First-principles data

Task: estimate the HSE06 result for Na3Nd2S6Tb (space group C2/m, no. 12) (remark: 4f levels left out).
Answer: theoretical smallest direct gap 3.40 eV